Formula, System, Functional, Remark, Bader charge of that O [e]
O_i in a-InGaZnO4, "charge -1, with O bonded to Zn at 1.90 Å, Ga at 1.96 Å, In at 2.63 Å", r2SCAN, a learned potential made the glass, -0.94